First-principles data

* α-cristobalite SiO2(101) with 4.9 single silanols per nm², band of the twist of CH2 bonded to C and N (mixed with the rock of CH3 bonded to C; wag of CH2 bonded to C and N; 6 modes per cell) at the reacting site after the step O-H* + Hf(NEt2)4 → O-Hf(NEt2)3* + HNEt2, 1.6 nm² cell: r2SCAN+rVV10 (remark: not checked against measurements; the product may have lower forms) IR intensity per cell with the field normal to the surface 6.2 km/mol